DFT results

According to HSE06, AuIn3 [#25] (remark: doubtful: it includes the strain energy of another functional's geometry) has a formation energy of -0.02 eV/atom.
At the N12 level, BaCa2SrTaNbO9 [#156] (remark: doubtful: it includes the strain energy of another functional's geometry) shows a formation energy of -2.82 eV/atom.
According to PBEsol, Mg3CdO4 [#187] has a formation energy of -2.22 eV/atom.
According to PBEsol, Ta3NbV2C6 [#156] has a formation energy of -0.59 eV/atom.
According to PBEsol, Be3ZnO4 [#121] has a formation energy of -2.43 eV/atom.
According to r²SCAN, BaCaIn2AsP [#12] has a formation energy of -0.83 eV/atom.
According to r2SCAN+D3(BJ), Sr2InO3Cl [P4/nmm] has a formation energy of -2.64 eV/atom.
At the HSE06 level, HfTaAl2 [#65] shows a formation energy of -0.31 eV/atom.
According to SCAN, MgLaCuZn [#216] has a formation energy of -0.27 eV/atom.
According to TPSS, ScInAl2N4 [#12] (remark: doubtful: it includes the strain energy of another functional's geometry) has a formation energy of -1.01 eV/atom.
According to HSE06, Cd2Hg2Se3S [#5] has a formation energy of -0.53 eV/atom.
At the r²SCAN level, InAl7N5P3 [#6] shows a formation energy of -0.82 eV/atom.
According to MS0, MoGeAs [#129] has a formation energy of -0.07 eV/atom.
According to r2SCAN+D4, Cs2TeSOF4 [#8] (remark: doubtful: it includes the strain energy of another functional's geometry) has a formation energy of -2.06 eV/atom.
According to r2SCAN+D4, B2Al4P3As3 [P3m1] has a formation energy of -0.24 eV/atom.
At the SCAN level, Zr5AlC2 [#187] (remark: doubtful: it includes the strain energy of another functional's geometry) shows a formation energy of -0.66 eV/atom.